Calculated properties

r2SCAN+SOC run on cubic Pd13Te3 (Fd-3m), Se(Te) (site 1 of 2), 1-in-6 replacement finished: density of states N(E) averaged over approximately EF ± 0.4 eV = 0.598 states/eV per atom
r2SCAN run on monoclinic Sr9CaSi6 (C2/m), neutral Si(i), 32-atom supercell finished: density of states N(E) averaged over approximately EF ± 0.4 eV = 0.472 states/eV per atom